a mean-field microkinetic model on RPBE//rev-vdW-DF2 (worse than guessing on published processes) run on thermal atomic layer deposition of Mo on Mo(110) from MoBr₄ and O₂, with MoBr₄ dosed first, doses: 10 Pa for 2 s then 100 Pa for 10 s, with 5 s purges (remark: this model missed its lab check; saturation is unsure, as dense layers rebuild the surface; etching; that may be false, as this functional puts deposition too far uphill; etching may be this functional's error) finished: net Mo loading per cycle at T = 400 °C = -0.53 atoms/nm²